At the r²SCAN level, Bi at the Σ19 (116) symmetric tilt grain boundary about [1-10] in bcc Mo (solute on the most highly compressed Mo site, 0.61 nm² of boundary per solute atom) (remark: this method missed its lab check) shows a segregation energy relative to a substitutional site in bulk Mo (negative = favorable segregation) of -0.60 eV.